Simulation summary

formula  case  functional  remark  result
non-crystalline SiO2 with 4.1 surface OH groups per square nanometer  reaction O-H* + RuCp2 → O-Ru(C5H5)* + CpH (RuCp2 = bis(cyclopentadienyl)ruthenium) at a full inhibitor layer of acetic acid (bound by AcOH + OH* → C2H3O2* + H2O; 3.4 per nm²), surface cell area 1.45 nm², p = 10 Pa  transition-state theory on rev-vdW-DF2//r2SCAN+rVV10  not checked against measurements; an unconfirmed saddle; one patch of a glass that a learned potential made; the slab has a lower form; with estimated vibrations  Arrhenius activation energy of the reaction from the adsorbed state at 250 °C 3.19 eV; log10 of the first-order rate constant for reaction of the adsorbed species, in s⁻¹, at 250 °C -19.2; common logarithm of the rate coefficient for the reverse process (per second) at 250 °C 5.6; log10 of the reaction probability per impingement at T = 250 °C -30.9
β-Si3N4(0001) with 6.0 OH and 6.0 NH per nm², carrying the product of O-H* + MoO2Br2 → O-MoO2Br* + HBr  reaction MoO2Br* + H2 → MoHO2* + HBr, surface cell area 1.50 nm², p = 10 Pa  transition-state theory on optB88-vdW//r2SCAN+rVV10  not checked against measurements; the reference surface relaxed to a lower form; the slab has a lower form  Arrhenius activation energy of the reaction from the adsorbed state at 250 °C 1.44 eV; log10 of the first-order rate constant for reaction of the adsorbed species, in s⁻¹, at 250 °C -3.8; common logarithm of the rate coefficient for the reverse process (per second) at 250 °C 9.9; −kB d ln k_des/d(1/T) of the gaseous product at 250 °C 0.24 eV; log10[k_des(product) (s⁻¹)] at 250 °C 12.2; log10 of the reaction probability per impingement at T = 250 °C -16.9
clean Ru(0001) surface  reaction HfCl4 → HfCl3* + Cl* at a full inhibitor layer of butylamine (bound by BuNH2 → C4H10N* + ½ H2; 2.5 per nm²), less one molecule per cell,, surface cell area 1.57 nm², p = 10 Pa  transition-state theory on r2SCAN+rVV10  not checked against measurements; with estimated vibrations  Arrhenius activation energy of the reaction from the adsorbed state at 250 °C 0.19 eV; log10 of the prefactor of the reaction from the adsorbed state in s⁻¹ at 250 °C 13.1; log10 of the first-order rate constant for reaction of the adsorbed species, in s⁻¹, at 250 °C 11.3; common logarithm of the rate coefficient for the reverse process (per second) at 250 °C 11.8; log10 of the one-way (forward) rate per site in s⁻¹ at 250 °C, with no reverse reaction 4.1
clean W(110) surface  reaction SiH2(NEt2)2 → SiH(NEt2)2* + H* (SiH2(NEt2)2 = bis(diethylamino)silane) at a full inhibitor layer of butanethiol (bound by BuSH → C4H9* + S* + ½ H2; 2.7 per nm²), surface cell area 1.48 nm², p = 10 Pa  transition-state theory on rev-vdW-DF2//r2SCAN+rVV10  not checked against measurements; from a constrained structure, not a true saddle; the inhibitors move aside, over an unknown barrier; the top may be a constrained point on the way into the layer; with estimated vibrations  Arrhenius activation energy of the reaction from the adsorbed state at 250 °C 1.28 eV; log10 of the first-order rate constant for reaction of the adsorbed species, in s⁻¹, at 250 °C -0.3; common logarithm of the rate coefficient for the reverse process (per second) at 250 °C 1.3; log10 of the reaction probability per impingement at T = 250 °C -12.2
amorphous HfO2 with 6.7 OH per nm²  reaction [C4H9O3P]H* + Hf(OtBu)4 → [C4H9O3P]Hf(OtBu)3* + tBuOH (Hf(OtBu)4 = tetrakis(tert-butoxo)hafnium) at a full inhibitor layer of butylphosphonic acid (bound by BuPO3H2 + OH* → PC4H10O3* + H2O; 3.3 per nm²), less one molecule per cell,, 1.19 nm² cell, gas at 10 Pa  transition-state theory on HSE06-D3(BJ)//r2SCAN+rVV10  not checked against measurements; crowded by its periodic images; one patch of a glass that a learned potential made; with estimated vibrations  Arrhenius activation energy of the reaction from the adsorbed state at 250 °C 0.81 eV; log10 of the first-order rate constant for reaction of the adsorbed species, in s⁻¹, at 250 °C 2.9
clean Mo(110) surface  reaction Mo(NtBu)2(NMe2)2 → Mo(NtBu)2(NMe2)* + NMe2* (Mo(NtBu)2(NMe2)2 = bis(tert-butylimido)bis(dimethylamido)molybdenum) at a full inhibitor layer of butanethiol (bound by BuSH → C4H9S* + ½ H2; 5.9 per nm²), surface cell area 1.54 nm², p = 10 Pa  transition-state theory on r2SCAN+rVV10  not checked against measurements; a surface atom is drawn up, over an unknown barrier; from a constrained structure, not a true saddle; its electronic state is in doubt; the top may be a constrained point on the way into the layer; with estimated vibrations  Arrhenius activation energy of the reaction from the adsorbed state at 250 °C 7.70 eV; log10 of the prefactor of the reaction from the adsorbed state in s⁻¹ at 250 °C 9.5; log10 of the first-order rate constant for reaction of the adsorbed species, in s⁻¹, at 250 °C -64.6; log10 of the reaction probability per impingement at T = 250 °C -79.0
amorphous Si2N2O with surface coverages of 1.7 nm⁻² for NH2, 3.4 nm⁻² for OH and 3.4 nm⁻² for NH  reaction O-H* + SiCl4 → O-SiCl3* + HCl, surface cell area 1.18 nm², p = 10 Pa  transition-state theory on optB88-vdW//r2SCAN+rVV10  r2SCAN+rVV10 missed its lab check on sticking probabilities; its edge-sharing tetrahedra may be unusually reactive; one patch of a glass that a learned potential made; the slab has a lower form; with estimated vibrations  Arrhenius activation energy of the reaction from the adsorbed state at 250 °C 0.48 eV; log10 of the first-order rate constant for reaction of the adsorbed species, in s⁻¹, at 250 °C 6.5; common logarithm of the rate coefficient for the reverse process (per second) at 250 °C 6.1; log10 of the reaction probability per impingement at T = 250 °C -4.9
clean Cu(111) surface  reaction Ru(tmm)(CO)3 → Ru(tmm)(CO)2* + CO* (Ru(tmm)(CO)3 = tricarbonyl(trimethylenemethane)ruthenium) at a full inhibitor layer of 1-hexyne (bound by BuCCH → C6H9* + ½ H2; 6.1 per nm²), surface cell area 1.48 nm², p = 10 Pa  transition-state theory on optB88-vdW//r2SCAN+rVV10  not checked against measurements; a surface atom is drawn up, over an unknown barrier; from a constrained structure, not a true saddle; its electronic state is in doubt; with estimated vibrations  Arrhenius activation energy of the reaction from the adsorbed state at 250 °C 3.19 eV; log10 of the first-order rate constant for reaction of the adsorbed species, in s⁻¹, at 250 °C -17.7; log10 of the reaction probability per impingement at T = 250 °C -32.7
amorphous Al2O3 with 7.2 OH per nm²  reaction O-H* + MoO2Cl2 → O-MoO2Cl* + HCl at a full inhibitor layer of (diethylamino)trimethylsilane (bound by SiMe3(NEt2) + H* → SiC3H9* + C4H11N; 2.7 per nm²), 1.11 nm² cell, gas at 10 Pa  transition-state theory on HSE06-D3(BJ)//r2SCAN+rVV10  not checked against measurements; one patch of a glass that a learned potential made; the slab has a lower form; with estimated vibrations  Arrhenius activation energy of the reaction from the adsorbed state at 400 °C 0.67 eV; log10 of the first-order rate constant for reaction of the adsorbed species, in s⁻¹, at 400 °C 8.2; common logarithm of the rate coefficient for the reverse process (per second) at 400 °C 8.5; log10 of the reaction probability per impingement at T = 400 °C -5.2
non-crystalline InGaZnO4 with 6.9 surface OH groups per square nanometer  reaction HfCl4 → HfCl3* + Cl* at a full inhibitor layer of butanethiol (bound by BuSH + OH* → C4H9S* + H2O; 5.2 per nm²), less one molecule per cell,, surface cell area 1.16 nm², p = 10 Pa  transition-state theory on rev-vdW-DF2//r2SCAN+rVV10  not checked against measurements; from a constrained structure, not a true saddle; one patch of a glass that a learned potential made; the slab has a lower form; the top may be a constrained point on the way into the layer; with estimated vibrations  Arrhenius activation energy of the reaction from the adsorbed state at 250 °C 0.63 eV; log10 of the first-order rate constant for reaction of the adsorbed species, in s⁻¹, at 250 °C 8.6; common logarithm of the rate coefficient for the reverse process (per second) at 250 °C -1.4; log10 of the reaction probability per impingement at T = 250 °C -4.2
clean TiN(100) surface  reaction WF6 → WF5* + F* at a full inhibitor layer of bis(dimethylamino)dimethylsilane (bound by SiMe2(NMe2)2 → SiC4H12N* + C2H6N*; 1.1 per nm²), surface cell area 1.78 nm², p = 10 Pa  transition-state theory on r2SCAN+rVV10  not checked against measurements; with estimated vibrations  Arrhenius activation energy of the reaction from the adsorbed state at 400 °C 0.73 eV; log10 of the prefactor of the reaction from the adsorbed state in s⁻¹ at 400 °C 13.3; log10 of the first-order rate constant for reaction of the adsorbed species, in s⁻¹, at 400 °C 7.8; common logarithm of the rate coefficient for the reverse process (per second) at 400 °C -1.9; log10 of the reaction probability per impingement at T = 400 °C 0.0
clean Pt(111) surface  reaction Ru(tmm)(CO)3 → Ru(tmm)(CO)2* + CO* (Ru(tmm)(CO)3 = tricarbonyl(trimethylenemethane)ruthenium) at a full inhibitor layer of trimethoxy(propyl)silane (bound by Si(nPr)(OMe)3 → SiC6H15O3* + ½ H2; 1.8 per nm²), less one molecule per cell,, surface cell area 1.67 nm², p = 10 Pa  transition-state theory on optB88-vdW//r2SCAN+rVV10  not checked against measurements; with estimated vibrations  Arrhenius activation energy of the reaction from the adsorbed state at 250 °C 0.37 eV; log10 of the first-order rate constant for reaction of the adsorbed species, in s⁻¹, at 250 °C 9.5; common logarithm of the rate coefficient for the reverse process (per second) at 250 °C 9.7; log10 of the one-way (forward) rate per site in s⁻¹ at 250 °C, with no reverse reaction 4.2